Calculated properties

At the r2SCAN+rVV10 with HSE06 band edges level, a BeO(10-10)/Cs2O(0001) junction, coincidence cell 2 shows a valence band offset (BeO relative to Cs2O) of -5.78 eV and a conduction band offset (BeO relative to Cs2O) of 1.55 eV.
At the r2SCAN+rVV10 with HSE06 band edges level, a ZnTe(110)/CsS(101) junction shows a valence band offset (ZnTe relative to CsS) of -0.0618 eV and a conduction band offset (ZnTe relative to CsS) of -0.731 eV.
At the r2SCAN+rVV10 with HSE06 band edges level, a hexagonal BN(0001)/BeSe(110) junction shows a valence band offset (BN relative to BeSe) of 0.0975 eV and a conduction band offset (BN relative to BeSe) of 2.28 eV.
At the r2SCAN+rVV10 with HSE06 band edges level, a Li2Se(110)/SiC(110) [F-43m] junction shows a valence band offset (Li2Se relative to SiC) of -0.687 eV and a conduction band offset (Li2Se relative to SiC) of 0.766 eV.
According to r2SCAN+rVV10 with HSE06 band edges, a BeP2(11-1)/hexagonal MoTe2(0001) junction has a valence band offset (BeP2 relative to MoTe2) of -0.272 eV and a conduction band offset (BeP2 relative to MoTe2) of 0.0682 eV.
According to r2SCAN+rVV10 with HSE06 band edges, a PbF4(001)/LiF(100) junction has a valence band offset (PbF4 relative to LiF) of -2.13 eV and a conduction band offset (PbF4 relative to LiF) of -10.2 eV.
At the r2SCAN+rVV10 with HSE06 band edges level, a SnS2(0001)/Tm2O2S(0001) junction (remark: 4f levels left out) shows a valence band offset (SnS2 relative to Tm2O2S) of -1.68 eV and a conduction band offset (SnS2 relative to Tm2O2S) of -3.52 eV.
At the r2SCAN+rVV10 with HSE06 band edges level, I41/amd TiO2(112) on Fm-3m CaO(100) shows a valence band offset (TiO2 relative to CaO) of -2.63 eV and a conduction band offset (TiO2 relative to CaO) of -4.35 eV.
As measured, the interface of MoTe2 with MoS2 has a valence band offset of 0.9 eV (in size, atomically thin van der Waals heterostructure, XPS and UV-Vis absorption) and a conduction band offset of 0.46 eV (in size, atomically thin van der Waals heterostructure, XPS and UV-Vis absorption). At the r2SCAN+rVV10 with HSE06 band edges level, a hexagonal MoS2(0001)/hexagonal MoTe2(0001) junction, coincidence cell 2 shows a valence band offset (MoS2 relative to MoTe2) of -0.399 eV and a conduction band offset (MoS2 relative to MoTe2) of -0.162 eV.
According to r2SCAN+rVV10 with HSE06 band edges, P42/mnm TiO2(110) on I-42d CdSnP2(101) has a valence band offset (TiO2 relative to CdSnP2) of -2.55 eV and a conduction band offset (TiO2 relative to CdSnP2) of -0.373 eV.
At the r2SCAN+rVV10 with HSE06 band edges level, a ZnO(10-10)/ZnP2(001) junction shows a valence band offset (ZnO relative to ZnP2) of -1.69 eV and a conduction band offset (ZnO relative to ZnP2) of -1.29 eV.
At the r2SCAN+rVV10 with HSE06 band edges level, an AlAs(110)/Ba3V2O8(01-12) junction shows a valence band offset (AlAs relative to Ba3V2O8) of 3.69 eV and a conduction band offset (AlAs relative to Ba3V2O8) of 0.325 eV.
At the r2SCAN+rVV10 with HSE06 band edges level, a Li2Te(110)/CdZnTe2(100) [zincblende (110)] junction shows a valence band offset (Li2Te relative to CdZnTe2) of -0.484 eV and a conduction band offset (Li2Te relative to CdZnTe2) of 0.907 eV.
According to r2SCAN+rVV10 with HSE06 band edges, a BaSiF6(11-20)/SnSe(100) [Pnma] junction has a valence band offset (BaSiF6 relative to SnSe) of -5.68 eV and a conduction band offset (BaSiF6 relative to SnSe) of 3.65 eV.
At the r2SCAN+rVV10 with HSE06 band edges level, a RbNdS2(10-14)/RbHoSe2(10-14) junction (remark: 4f levels left out) shows a valence band offset (RbNdS2 relative to RbHoSe2) of -0.931 eV and a conduction band offset (RbNdS2 relative to RbHoSe2) of -0.419 eV.
At the r2SCAN+rVV10 with HSE06 band edges level, a CaF2(111)/ZrMo2O8(20-1) junction shows a valence band offset (CaF2 relative to ZrMo2O8) of -1.38 eV and a conduction band offset (CaF2 relative to ZrMo2O8) of 3.78 eV.
At the r2SCAN+rVV10 with HSE06 band edges level, a K2S(111)/BaS(100) junction shows a valence band offset (K2S relative to BaS) of 0.0520 eV and a conduction band offset (K2S relative to BaS) of 0.342 eV.
At the r2SCAN+rVV10 with HSE06 band edges level, a BaCl2(001)/BaZnOS(011) junction shows a valence band offset (BaCl2 relative to BaZnOS) of -2.09 eV and a conduction band offset (BaCl2 relative to BaZnOS) of 0.781 eV.
In experiments on the interface of Ge with HfO2, the valence band offset is 3 eV (Ge's edge is the higher, film, oxide grown by MOCVD, internal photoemission) and the conduction band offset is 2.2 eV (HfO2's edge is the higher, film, oxide grown by MBE, internal photoemission). According to r2SCAN+rVV10 with HSE06 band edges, P42/nmc HfO2(001) on Fd-3m Ge(100) has a valence band offset (HfO2 relative to Ge) of -4.65 eV and a conduction band offset (HfO2 relative to Ge) of 0.982 eV.
At the r2SCAN+rVV10 with HSE06 band edges level, a BaO(100)/SrS2(001) junction shows a valence band offset (BaO relative to SrS2) of 1.24 eV and a conduction band offset (BaO relative to SrS2) of 2.09 eV.
According to r2SCAN+rVV10 with HSE06 band edges, a KF(100)/MgSe(100) junction has a valence band offset (KF relative to MgSe) of -5.92 eV and a conduction band offset (KF relative to MgSe) of -0.0616 eV.
At the r2SCAN+rVV10 with HSE06 band edges level, Pnma BiCuS2(001) on Fm-3m MgO(100) shows a valence band offset (BiCuS2 relative to MgO) of 0.593 eV and a conduction band offset (BiCuS2 relative to MgO) of -4.90 eV.
According to r2SCAN+rVV10 with HSE06 band edges, a trigonal La2O3(0001)/tetragonal BaTiO3(100) junction has a valence band offset (La2O3 relative to BaTiO3) of 0.185 eV and a conduction band offset (La2O3 relative to BaTiO3) of 2.17 eV.
At the r2SCAN+rVV10 with HSE06 band edges level, a hexagonal GaN(11-20)/NaNO3(10-11) junction shows a valence band offset (GaN relative to NaNO3) of 2.23 eV and a conduction band offset (GaN relative to NaNO3) of 0.299 eV.